According to r2SCAN+rVV10, PtMnMgCuSe4 (space group P4/nmm, no. 129) has an atomic volume of 18.6 Å³/atom.